Simulation summary

the second transition state in the aqueous cleavage of the Ge-Ge bond of Ge(OH)F2-GeH3 (a cluster model of germanium) by water (3 further explicit waters, in pure water, associative path; at this point: Ge-Ge breaks) was studied in ωB97M-V/SMD//B3LYP-D4, where its Wiberg bond index of the Ge–Ge bond to the leaving group equals 0.05, its IAO charge on the central Ge atom equals 1.90 e and its IAO partial charge of the leaving germanium atom equals -0.34 e.
the intermediate in the aqueous cleavage of the Ge-Ge bond of GeH-Ge at a corner of a ten-atom cage cut from germanium and capped with H, as on a (111) face (a cluster model of germanium) by F⁻ (3 further explicit waters, etchant at 1 mol/L, direct path with no adduct; at this point: with the bond broken and a new group on the center) was studied in ωB97M-V/SMD//B3LYP-D4, where its Wiberg bond index of the Ge–Ge bond to the leaving group equals 0.11, its IAO charge on the central Ge atom equals 0.50 e, its IAO partial charge of the leaving germanium atom equals -0.26 e and its Ge-F WBO (newly formed bond) equals 0.40.